Simulation summary

| Formula | Space group | Theory | Result | experiment |
|---|---|---|---|---|
| cobalt(II) hexafluoroarsenate | P1̄ | r²SCAN+U+rVV10 | electron density of states mass 22 m_e; effective density of conduction states at 300 K 2.6e+21 per cm³; distance to the next conduction band of its spin 0.30 eV; hole mass 50 m_e; hole mass within layers 33 m_e; hole density of states mass 24 m_e | - |
| CsBa₂BiO₅ | Immm | r2SCAN | electron density of states mass 0.86 m_e; effective density of conduction states at 300 K 2e+19 per cm³; distance to the next conduction band 2.82 eV; hole mass 3.1 m_e; hole density of states mass 6.4 m_e; effective density of valence states at 300 K 4.1e+20 per cm³ | - |
| ZnGeSe2 | P3m1 | r²SCAN+rVV10 | electron density of states mass 0.53 m_e; effective density of conduction states at 300 K 9.8e+18 per cm³; distance to the next conduction band 1.25 eV; hole mass 0.62 m_e; hole density of states mass 2.8 m_e; effective density of valence states at 300 K 1.2e+20 per cm³ | - |
| RbAgSe₄ | P2₁2₁2₁ | r²SCAN+rVV10 | electron density of states mass 1.6 m_e; effective density of conduction states at 300 K 5e+19 per cm³; distance to the next conduction band 0.00 eV; hole mass 2.3 m_e; hole density of states mass 4.9 m_e; effective density of valence states at 300 K 2.7e+20 per cm³ | - |
| SrSnSiO₅ | C2/c | r2SCAN | electron density of states mass 0.44 m_e; effective density of conduction states at 300 K 7.2e+18 per cm³; distance to the next conduction band 2.73 eV; hole mass 2.5 m_e; hole density of states mass 7.0 m_e; effective density of valence states at 300 K 4.6e+20 per cm³ | - |
| Li6Co2OF11 | P1 | r²SCAN+U | electron density of states mass 6.8 m_e; effective density of conduction states at 300 K 4.4e+20 per cm³; distance to the next conduction band of its spin 0.65 eV; distance to the conduction bottom of the other spin 0.53 eV; hole mass 39 m_e; hole density of states mass 12 m_e | - |
| Zn₄B₆O₁₂S | I4̄3m | r2SCAN | electron density of states mass 0.51 m_e; effective density of conduction states at 300 K 9.1e+18 per cm³; distance to the next conduction band 1.95 eV; hole mass 5.9 m_e; hole density of states mass 19 m_e; effective density of valence states at 300 K 2.1e+21 per cm³ | - |
| lead(IV) sulfide | I4/mcm | r2SCAN | electron density of states mass 0.48 m_e; effective density of conduction states at 300 K 8.3e+18 per cm³; distance to the next conduction band 1.44 eV; hole mass 0.21 m_e; hole density of states mass 0.21 m_e; effective density of valence states at 300 K 2.4e+18 per cm³ | - |
| beta-As2Te3 | R-3m | r²SCAN+rVV10 | electron density of states mass 0.26 m_e; effective density of conduction states at 300 K 3.4e+18 per cm³; distance to the next conduction band 0.29 eV; hole mass 0.25 m_e; hole density of states mass 1.0 m_e; effective density of valence states at 300 K 2.5e+19 per cm³ | As2Te3 (monoclinic, P21/c): hole mass = 0.5 m_e (density-of-states) |
| CsYPuI₆ | P312 | r²SCAN+rVV10 | electron density of states mass 6.7 m_e; effective density of conduction states at 300 K 4.4e+20 per cm³; distance to the next conduction band of its spin 0.03 eV; distance to the conduction bottom of the other spin 0.11 eV; hole density of states mass 17 m_e; effective density of valence states at 300 K 1.7e+21 per cm³ | - |
| PrCoIrO₆ | P312 | r²SCAN+U | electron density of states mass 13 m_e; effective density of conduction states at 300 K 1.2e+21 per cm³; distance to the next conduction band of its spin 0.07 eV; hole mass 4.0 m_e; hole density of states mass 6.9 m_e; effective density of valence states at 300 K 4.6e+20 per cm³ | - |
| GaPO3Se | P1 | r2SCAN | electron density of states mass 0.48 m_e; effective density of conduction states at 300 K 8.3e+18 per cm³; distance to the next conduction band 2.23 eV; hole mass 4.6 m_e; hole density of states mass 4.9 m_e; effective density of valence states at 300 K 2.7e+20 per cm³ | - |